DFT results

r²SCAN predicts that HfZrSn2S8 (C2/m) has a cell volume per atom of 23.7 Å³ per atom.
AM05 predicts that KFeSe2 (C2/c) (+1.5% biaxial strain in the (001) plane, other dimensions held) has a magnetic moment per atom of 0.00 Bohr magnetons per atom.
SevenNet-0 (machine-learned potential) gives VCr2CoRh4 (I4/mmm) a cell volume per atom of 13.3 Å³ per atom.
HSE gives AgAlSiTe4 (I-4) (+2.4% [001] uniaxial strain) a cell volume per atom of 31.2 Å³ per atom.
r²SCAN predicts that In3Ga5Sb5As3 (Pmm2) has a reflectivity at 589 nm of 40.56 %, an index of refraction at 589 nm of 4.140, a k at 589 nm of 1.201 and a k at 193 nm of 2.372.
r²SCAN+D3(BJ)-ATM predicts that C10H6As4O4 (Fmmm) has a D(E) averaged from about 0.4 eV below to about 0.4 eV above EF of 0.050 states/eV per atom.
rVV10 gives C10H8N2 (P2_1/c) (under 1.5 GPa pressure) (remark: doubtful) a reciprocal of the direction-averaged inverse hole effective mass of 2.904 m_e.
GGA-PBEsol gives DyZnSi (P-6m2) a ρ_calc of 7.377 g cm⁻³, a mean nearest-neighbour (NN) spacing of 2.600 Å, a length of lattice vector a of 4.079 Å, a c of 3.999 Å and a mean distance d_avg of the 12 nearest atoms from the Dy site of 3.089 Å.